Computed values

CuCoSnSe4 (space group Imma) was studied in HSEsol, where its theoretical smallest direct gap equals 0.683 eV.

Within DFT-PBEsol, Ti2Co3NiAl10 (space group Amm2) (under uniaxial strain of +1.6% in the [010] direction, other dimensions fixed) is found to have a density of states within about 0.4 eV of the Fermi level of 0.474 states/eV per atom, an energy relative to the unstrained cell of 2.918 meV/atom and a uniaxial stress, positive in tension of 4.114 GPa.

C5N4 (space group R3c) was studied in rev-vdW-DF2, where its onset of strong absorption (10 per μm) equals 5.922 eV, its reflectance at 589 nm equals 8.445 %, its refractive index at 589 nm equals 1.819, its extinction coefficient at 589 nm equals 0.000, its refractive index at 193 nm equals 3.182 and its extinction coefficient at 193 nm equals 0.842.

Hf3S5Te (space group P3m1) ([11-20]–[0001] shear strain: +1.5%) was studied in HSE06+D3(BJ), where its theoretical band gap equals 0.0 eV.